Formula & Space group & System & Method & Remark & Result & measured \\
\hline
LiF & P6_3/mmc & - & DFT (PBEsol) & - & static permittivity 6.6 & LiF (cubic, Fm-3m): static permittivity 9 \\
CuCo2Nb3 & P-3m1 & -1% uniaxial deformation along [11-20] & r²SCAN+rVV10 & - & volume 14.0 Å³ per atom & - \\
PdLa3Ba & I4mm & - & r2SCAN meta-GGA & - & energy of formation -0.15 eV per atom & - \\
Ga4CuAg & P4/mmm & - & r²SCAN+D3(BJ) & - & calculated band gap 0.00 eV & - \\
Ba2SCl2 & P-3m1 & - & DFT-LDA & - & lowest optical phonon at the zone centre (negative if imaginary) 67.40 cm⁻¹ & - \\
Bi2SrBa2 & P-3m1 & - & r2SCAN meta-GGA & - & lowest optical phonon at the zone centre (negative if imaginary) 49.20 cm⁻¹; mean lattice thermal conductivity at 300 K 0.784 W/(m K); lattice thermal conductivity across the c axis at 300 K 0.723 W/(m K); lattice thermal conductivity along the c axis at 300 K 0.904 W/(m K); mean lattice thermal conductivity at 300 K with a single isotope of each element 0.784 W/(m K) & - \\
PdSrSb & P-6m2 & +3% uniaxial deformation along [1-100], cell otherwise fixed & PET-OMAD-S (machine-learned potential) & - & lowest optical phonon at the zone centre (negative if imaginary) 75.72 cm⁻¹ & - \\
BaCaOSe & P63mc & on the lattice of BaCaOS & HSE06 hybrid DFT & - & calculated band gap 4.14 eV & - \\
Al2PdCuTa2 & C2/m & - & HSE03 & - & volume 15.0 Å³ per atom & - \\
MoW3S4Se4 & P1 & - & r²SCAN+rVV10 & - & energy of formation -0.83 eV per atom & - \\
Ga2Mg2BaLi2 & R-3m & in the Li2BaMg2Si2 lattice & r2SCAN meta-GGA & - & resistivity from phonons at 300 K (in the basal plane) 33.08 μΩ cm; resistivity from phonons at 300 K (along c) 96.77 μΩ cm; electron-phonon coupling constant λ 0.665; electrons' mean free path at 300 K 4.412 nm & - \\
Hg4SnSe5 & I4/mmm & - & DFT (PBEsol) & - & energy of formation -0.19 eV per atom & - \\
BeZnSi2As4 & I-4 & - & r2SCAN meta-GGA & doubtful & mean electron mass 0.31 electron masses & - \\
ordered InAs0.8Sb0.2 & R3m & -1.5% uniaxial deformation along [11-20] & HSE06 hybrid DFT & - & volume 29.6 Å³ per atom & - \\
ordered In0.5Al0.5S & I4/mcm & - & HSE06 hybrid DFT & doubtful: it includes the strain energy of another functional's geometry & energy of formation -0.93 eV per atom & - \\
In3GaP3As & R3m & - & optB86b-vdW & doubtful: it includes the strain energy of another functional's geometry & energy of formation -0.21 eV per atom & - \\